At the r²SCAN+rVV10 level, a shorted capacitor of polar (Pca21) HfO2 (001) between W-ended WN(0001) electrodes (8 cation planes thick, NiAs-type WN strained to fit the film, abrupt single-domain model, polarization counted from cubic fluorite) (remark: this method missed its lab check; the electrode is strained by up to 6.7%; includes any change in the interface's bonding) shows a change in the electron barrier on polarization switching (pointing away from the electrode minus toward it) of -0.51 eV and an effective screening length of -0.037 Å.